DFT results

Task: estimate the DFT-PBEsol result for SnS2 (I-42d).
Answer: highest zone-centre vibration of the computed cell 347.4 cm⁻¹